DFT results

Formula, Case, Theory, Remark, Result
amorphous 1:1:4 indium-gallium-zinc oxide, "O atom (bonded to 4 Zn; 3.64 Å from the defect) at an O vacancy holding two H (charge +2; as one H on metal and a hydroxyl; the missing O was bonded to 1 Ga and 2 Zn; nearest metals Ga at 1.8 Å, Zn at 1.9 Å, Zn at 2.9 Å, Ga at 3.3 Å and Zn at 3.4 Å)", HSE06 on r2SCAN geometries, such values missed their lab check; a learned potential made the glass, nuclear quadrupole coupling constant C_Q of ¹⁷O 2.47 MHz
amorphous In-Ga-Zn oxide (In:Ga:Zn = 3:1:1), "O atom (bonded to 2 In and 2 Ga at 1.93 to 2.27 Å), defect-free, quenched sample 1", HSE06 on r2SCAN geometries, such values missed their lab check; a learned potential made the glass, nuclear quadrupole coupling constant C_Q of ¹⁷O 2.78 MHz
amorphous 2:1:1 indium-gallium-zinc oxide, "O atom (bonded to 2 Ga and 1 Zn; to 1 In, 2 Ga and 1 Zn without the defect; 3.77 Å from the defect) at interstitial H (charge +1; as a hydroxyl; nearest metals Ga at 2.3 Å, In at 2.4 Å, Ga at 2.5 Å, Ga at 2.8 Å and In at 3.0 Å)", LAK on r2SCAN geometries, "such values missed their lab check; a learned potential made the glass; the sign means little, as η is near 1", nuclear quadrupole coupling constant C_Q of ¹⁷O -2.87 MHz
amorphous 1:3:6 indium-gallium-zinc oxide, "O atom (bonded to 1 Ga and 2 Zn; to 2 Ga and 2 Zn without the defect; 3.97 Å from the defect) at an O vacancy (charge +2; the missing O was bonded to 1 Ga and 3 Zn; nearest metals Zn at 2.1 Å, Zn at 2.4 Å, Ga at 2.5 Å, Ga at 2.9 Å and Zn at 3.2 Å)", HSE06 on r2SCAN geometries, such values missed their lab check; a learned potential made the glass; the structure isn't a minimum in HSE06; includes a lasting rearrangement of the glass, nuclear quadrupole coupling constant C_Q of ¹⁷O 4.22 MHz
amorphous 5:1:6 indium-gallium-zinc oxide, "O atom (bonded to 3 In and 1 Ga; 3.90 Å from the defect) at interstitial H (charge +1; as a hydroxyl; nearest metals Zn at 2.4 Å, Zn at 2.5 Å, In at 2.5 Å, Zn at 2.5 Å and Ga at 2.6 Å)", LAK on r2SCAN geometries, such values missed their lab check; a learned potential made the glass, nuclear quadrupole coupling constant C_Q of ¹⁷O 2.32 MHz
"indium gallium oxide (amorphous, 3 In per 1 Ga)", "O atom (bonded to 2 In and 1 Ga; 2.67 Å from the defect) at interstitial H (charge -1; as H on metal; nearest metals In at 1.8 Å, In at 1.9 Å, Ga at 2.8 Å, Ga at 3.0 Å and Ga at 3.7 Å)", HSE06 on r2SCAN geometries, such values missed their lab check; a learned potential made the glass; usually not the lowest form at this charge, nuclear quadrupole coupling constant C_Q of ¹⁷O 5.45 MHz
amorphous 5:1:3 indium-gallium-zinc oxide, "O atom (bonded to 1 In, 1 Ga and 1 Zn; 2.85 Å from the defect) at an O vacancy holding one H (charge -1; as H on metal; the missing O was bonded to 2 In, 1 Ga and 1 Zn; nearest metals Ga at 2.0 Å, In at 2.2 Å, In at 2.2 Å, Zn at 2.3 Å and In at 3.4 Å)", LAK on r2SCAN geometries, "such values missed their lab check; a learned potential made the glass; it may ionize in a larger cell; metals trap two of the electrons, and in HSE06 such forms are almost never as stable as charge +1", nuclear quadrupole coupling constant C_Q of ¹⁷O 4.68 MHz
InGaZnO4 with an amorphous structure, "O atom (bonded to 1 In, 1 Ga and 1 Zn; 4.00 Å from the defect) at interstitial H (charge -1; as a hydroxyl; nearest metals Ga at 2.4 Å, Zn at 2.6 Å, In at 2.8 Å, Ga at 3.1 Å and Zn at 3.3 Å)", HSE06 on r2SCAN geometries, "such values missed their lab check; a learned potential made the glass; metals trap two of the electrons, and in HSE06 such forms are almost never as stable as charge +1; includes a lasting rearrangement of the glass", nuclear quadrupole coupling constant C_Q of ¹⁷O 4.76 MHz
"indium zinc oxide (amorphous, 1 In per 3 Zn)", "O atom (bonded to 4 Zn; 2.70 Å from the defect) at interstitial H (charge -1; as H on metal; nearest metals Zn at 1.7 Å, Zn at 1.7 Å, Zn at 2.9 Å, In at 2.9 Å and Zn at 3.1 Å)", HSE06 on r2SCAN geometries, such values missed their lab check; a learned potential made the glass; usually not the lowest form at this charge, nuclear quadrupole coupling constant C_Q of ¹⁷O 3.46 MHz
amorphous In-Ga-Zn oxide (In:Ga:Zn = 1:3:2), "O atom (bonded to 2 Ga and 1 Zn; 2.80 Å from the defect) at an O vacancy holding one H (charge -1; as H on metal; the missing O was bonded to 1 In and 2 Ga; nearest metals Ga at 1.8 Å, Ga at 2.0 Å, Ga at 2.8 Å, In at 3.0 Å and Zn at 3.3 Å)", DFT-r2SCAN, "such values missed their lab check; a learned potential made the glass; metals trap two of the electrons, and in HSE06 such forms are almost never as stable as charge +1; includes a lasting rearrangement of the glass", nuclear quadrupole coupling constant C_Q of ¹⁷O 3.93 MHz; asymmetry parameter of the nuclear quadrupole interaction 0.32
amorphous 10:1:1 indium-gallium-zinc oxide, "O atom (bonded to 3 In and 1 Ga; 2.86 Å from the defect) at an O vacancy holding one H (charge +1; as H on metal; the missing O was bonded to 4 In; nearest metals In at 2.0 Å, In at 2.3 Å, In at 2.6 Å, In at 2.7 Å and Ga at 3.4 Å)", LAK on r2SCAN geometries, such values missed their lab check; a learned potential made the glass, nuclear quadrupole coupling constant C_Q of ¹⁷O 1.14 MHz
"indium zinc oxide (amorphous, 2 In per 1 Zn)", "O atom (bonded to 2 In and 2 Zn at 1.95 to 2.21 Å), sample 1, generated by quenching, no defect introduced", DFT-r2SCAN, "such values missed their lab check; a learned potential made the glass; the sign means little, as η is near 1", nuclear quadrupole coupling constant C_Q of ¹⁷O 1.34 MHz; asymmetry parameter of the nuclear quadrupole interaction 0.95
"indium zinc oxide (amorphous, 1 In per 1 Zn)", "O atom (bonded to 2 In and 2 Zn at 1.87 to 2.18 Å), sample 3, generated by quenching, no defect introduced", DFT-r2SCAN, such values missed their lab check; a learned potential made the glass, nuclear quadrupole coupling constant C_Q of ¹⁷O 1.83 MHz; asymmetry parameter of the nuclear quadrupole interaction 0.19
"indium zinc oxide (amorphous, 5 In per 1 Zn)", "O atom (bonded to 3 In and 1 Zn; 2.80 Å from the defect) at an O vacancy holding two H (charge 0; as two H on metals; the missing O was bonded to 3 In; nearest metals In at 2.0 Å, In at 2.1 Å, In at 2.3 Å, In at 2.8 Å and In at 3.3 Å)", HSE06 on r2SCAN geometries, "such values missed their lab check; a learned potential made the glass; the sign means little, as η is near 1", nuclear quadrupole coupling constant C_Q of ¹⁷O 3.30 MHz
"indium gallium oxide (amorphous, 2 In per 1 Ga)", "O atom (bonded to 4 In; 2.94 Å from the defect) at an O vacancy holding two H (charge 0; as two H on metals; the missing O was bonded to 4 In; nearest metals In at 2.1 Å, In at 2.2 Å, In at 2.6 Å, In at 2.6 Å and In at 3.5 Å)", HSE06 on r2SCAN geometries, such values missed their lab check; a learned potential made the glass, nuclear quadrupole coupling constant C_Q of ¹⁷O -1.58 MHz
"indium gallium oxide (amorphous, 1 In per 2 Ga)", "O atom (bonded to 2 In and 1 Ga at 1.85 to 2.14 Å), sample 1, generated by quenching, no defect introduced", DFT-r2SCAN, such values missed their lab check; a learned potential made the glass, nuclear quadrupole coupling constant C_Q of ¹⁷O 4.20 MHz; asymmetry parameter of the nuclear quadrupole interaction 0.18
amorphous 2:1:3 indium-gallium-zinc oxide, "O atom (bonded to 1 In, 1 Ga and 1 Zn; 2.93 Å from the defect) at an O vacancy holding one H (charge +1; as H on metal; the missing O was bonded to 2 In, 1 Ga and 1 Zn; nearest metals In at 2.1 Å, In at 2.3 Å, Ga at 2.3 Å, Zn at 3.0 Å and Zn at 3.4 Å)", LAK on r2SCAN geometries, such values missed their lab check; a learned potential made the glass, nuclear quadrupole coupling constant C_Q of ¹⁷O -2.11 MHz
amorphous In-Ga-Zn oxide (In:Ga:Zn = 2:1:2), "O atom (bonded to 2 In, 1 Ga and 1 Zn; 3.97 Å from the defect) at interstitial H (charge -1; as H on metal; nearest metals Ga at 1.7 Å, In at 1.9 Å, In at 3.0 Å, Ga at 3.0 Å and In at 3.2 Å)", DFT-r2SCAN, such values missed their lab check; a learned potential made the glass; usually not the lowest form at this charge, nuclear quadrupole coupling constant C_Q of ¹⁷O 2.98 MHz; asymmetry parameter of the nuclear quadrupole interaction 0.83
"indium gallium oxide (amorphous, 1 In per 1 Ga)", "O atom (bonded to 1 In and 2 Ga; 2.82 Å from the defect) at interstitial H (charge -1; as a hydroxyl; nearest metals Ga at 2.4 Å, Ga at 2.5 Å, In at 2.7 Å, In at 2.7 Å and Ga at 2.7 Å)", LAK on r2SCAN geometries, "such values missed their lab check; a learned potential made the glass; metals trap two of the electrons, and in HSE06 such forms are almost never as stable as charge +1; includes a lasting rearrangement of the glass", nuclear quadrupole coupling constant C_Q of ¹⁷O 5.05 MHz
amorphous 4:2:3 indium-gallium-zinc oxide, "O atom (bonded to 3 In and 1 Zn; 3.49 Å from the defect) at an O vacancy (charge +2; the missing O was bonded to 1 In, 2 Ga and 1 Zn; nearest metals In at 2.2 Å, Ga at 2.2 Å, Ga at 2.4 Å, Zn at 3.1 Å and Ga at 3.2 Å)", LAK on r2SCAN geometries, such values missed their lab check; a learned potential made the glass; the structure isn't a minimum in HSE06, nuclear quadrupole coupling constant C_Q of ¹⁷O 2.53 MHz
amorphous 2:3:1 indium-gallium-zinc oxide, "O atom (of a hydroxyl; neighbours Ga at 1.88 Å (which has 5 O), In at 2.21 Å (6 O); H at 0.971 Å; 0.97 Å from the defect) at interstitial H (charge +1; as a hydroxyl; nearest metals Ga at 2.4 Å, In at 2.4 Å, Zn at 2.5 Å, Ga at 2.6 Å and Ga at 2.9 Å)", LAK on r2SCAN geometries, "such values missed their lab check; a learned potential made the glass; the sign means little, as η is near 1", nuclear quadrupole coupling constant C_Q of ¹⁷O 6.90 MHz; asymmetry parameter of the nuclear quadrupole interaction 0.97
amorphous 1:2:1 indium-gallium-zinc oxide, "O atom (bonded to 3 Ga at 1.84 to 1.93 Å) (the lower in coupling of 2 such), sample 3, generated by quenching, no defect introduced", HSE06 on r2SCAN geometries, such values missed their lab check; a learned potential made the glass, nuclear quadrupole coupling constant C_Q of ¹⁷O 4.71 MHz
"indium zinc oxide (amorphous, 1 In per 2 Zn)", "O atom (bonded to 1 In and 3 Zn; to 2 In and 2 Zn without the defect; 1.89 Å from the defect) at an O vacancy holding one H (charge -1; as H on metal; the missing O was bonded to 2 In and 2 Zn; nearest metals Zn at 1.9 Å, Zn at 2.0 Å, In at 2.2 Å, In at 2.4 Å and Zn at 3.3 Å)", HSE06 on r2SCAN geometries, "such values missed their lab check; a learned potential made the glass; it may ionize in a larger cell; metals trap two of the electrons, and in HSE06 such forms are almost never as stable as charge +1; the sign means little, as η is near 1", nuclear quadrupole coupling constant C_Q of ¹⁷O 3.55 MHz
In2O3 with an amorphous structure, "O atom (bonded to 4 In; 2.75 Å from the defect) at an O vacancy holding two H (charge 0; as two H on metals; the missing O was bonded to 4 In; nearest metals In at 2.1 Å, In at 2.4 Å, In at 2.7 Å, In at 2.8 Å and In at 3.5 Å)", DFT-r2SCAN, such values missed their lab check; a learned potential made the glass; includes a lasting rearrangement of the glass, nuclear quadrupole coupling constant C_Q of ¹⁷O 3.82 MHz; asymmetry parameter of the nuclear quadrupole interaction 0.60